Simulation summary

Compound; Case; Functional; Remark; Common logarithm of k_des in s⁻¹ for the volatile product at 250 °C
amorphous SiO2 with 4.1×10¹⁴ OH/cm²; reaction O-H* + HBpin → O-B(pin)* + H2 (HBpin = pinacolborane), 1.45 nm² slab cell, gas phase at 10 Pa; transition-state theory on ωB97M-V//r²SCAN+rVV10; "not checked against measurements; one patch of a glass that a learned potential made; the slab has a lower form"; 12.9